Calculated properties

compound & symmetry & theory & remark & energy of mixing from SrZrO3 and CaZrO3 in the I4/mcm structure [meV/atom] \\
\hline
Sr3CaZr4O12 & P-42m & vdW-DF-C09 & doubtful: it includes the strain energy of another functional's geometry & 2.337 \\